Calculated properties

TlCoIrCl6 (C2) by r2SCAN+U+rVV10 -> absolute local spin moment on Co including SOC 2.67 μB
cubic perovskite O$_3$PbV by r2SCAN+U -> absolute local spin moment on V including SOC 0.93 μB, net spin magnetic moment including spin–orbit interaction 1.00 μB per formula unit
Y2CoPt4Ge3 (P-4m2) by r²SCAN -> absolute local spin moment on Co including SOC 2.04 μB, net spin magnetic moment including spin–orbit interaction 2.17 μB per formula unit
HfCoNiSn (F-43m) by r²SCAN -> absolute local spin moment on Co including SOC 1.41 μB, absolute local spin moment on Ni including SOC 0.15 μB
Ni4PtZn3 (Pmma) by r²SCAN -> absolute local spin moment on Ni including SOC 0.14 μB, net spin magnetic moment including spin–orbit interaction 0.53 μB per formula unit
Ni$_4$PtTi (No. 216) by r²SCAN -> absolute local spin moment on Ti including SOC 0.19 μB, absolute local spin moment on Ni including SOC 0.34 μB, net spin magnetic moment including spin–orbit interaction 1.09 μB per formula unit
Ca$_2$Ga$_3$Ir$_4$Mn (No. 115) by r²SCAN -> absolute local spin moment on Mn including SOC 3.62 μB
Al$_4$Fe$_3$Pt (No. 47) by r²SCAN -> absolute local spin moment on Fe including SOC 2.17 μB
Br$_8$RbSn$_2$V (No. 2) by r2SCAN+U+rVV10 -> absolute local spin moment on V including SOC 1.88 μB, net spin magnetic moment including spin–orbit interaction 2.00 μB per formula unit
CrMn$_3$Ta$_2$ (No. 166) by r²SCAN -> absolute local spin moment on Ta including SOC 0.24 μB, absolute local spin moment on Cr including SOC 1.54 μB, absolute local spin moment on Mn including SOC 2.27 μB, net spin magnetic moment including spin–orbit interaction 4.51 μB per formula unit
AtNiO$_6$Pb (No. 149) by r2SCAN+U -> absolute local spin moment on Ni including SOC 1.69 μB
FePtCl6·6H2O (P-1) by r2SCAN+U+rVV10 -> absolute local spin moment on Fe including SOC 3.51 μB, net spin magnetic moment including spin–orbit interaction 4.00 μB per formula unit
CFe$_2$Sn$_2$Y$_2$ (No. 12) by r²SCAN -> absolute local spin moment on Fe including SOC 2.44 μB
AuNaNpTe$_3$ (No. 63) by r2SCAN+rVV10 -> absolute local spin moment on Np including SOC 3.21 μB
HfMnTe$_4$ (No. 10) by r2SCAN+rVV10 -> absolute local spin moment on Mn including SOC 3.76 μB, net spin magnetic moment including spin–orbit interaction 3.28 μB per formula unit
AmCl$_6$Na$_2$ (No. 136) by r2SCAN+rVV10 -> absolute local spin moment on Am including SOC 4.87 μB
CrF$_8$In$_2$Pb (No. 2) by r2SCAN+U -> absolute local spin moment on Cr including SOC 3.03 μB, net spin magnetic moment including spin–orbit interaction 4.00 μB per formula unit
NbVSb4 (Cm) by r²SCAN -> absolute local spin moment on V including SOC 0.56 μB
CeUH2Cl4 (#187) by r2SCAN+rVV10 -> absolute local spin moment on Ce including SOC 0.92 μB, absolute local spin moment on U including SOC 2.17 μB
CuMo$_2$Pt$_9$ (No. 123) by r²SCAN -> absolute local spin moment on Mo including SOC 0.76 μB
Br$_2$I$_4$Rb$_2$V (No. 12) by r2SCAN+U+rVV10 -> absolute local spin moment on V including SOC 1.24 μB, net spin magnetic moment including spin–orbit interaction 1.04 μB per formula unit
BaMoO$_6$Pa (No. 163) by r²SCAN -> absolute local spin moment on Mo including SOC 0.50 μB, net spin magnetic moment including spin–orbit interaction 0.99 μB per formula unit
AuNVZr$_2$ (No. 123) by r²SCAN -> absolute local spin moment on V including SOC 1.52 μB
K2HgAcF8 (P-1) by r²SCAN -> absolute local spin moment on Hg including SOC 0.32 μB, net spin magnetic moment including spin–orbit interaction 0.97 μB per formula unit